Simulation summary

* chalcopyrite ZnSiAs2, temperature: 150: r²SCAN lattice contribution to the thermal conductivity at 150 K, maximized over direction (Boltzmann equation, r2SCAN functional) 52.06 W/mK, average lattice thermal conductivity κL at 150 K without isotope scattering (Boltzmann transport equation, r2SCAN) 55.73 W/mK, four-phonon contribution to the total scattering rate of heat-carrying phonons at 150 K (BTE, r2SCAN) 4.2 %, mean free path above which phonons carry half of the heat at 150 K (Boltzmann transport, r²SCAN) 661.2 nm, r2SCAN phonon thermal conductivity in the a direction at 150 K from Boltzmann transport theory 52.06 W/mK, BTE-calculated b-direction phonon thermal conductivity κph at 150 K in r2SCAN 52.06 W/mK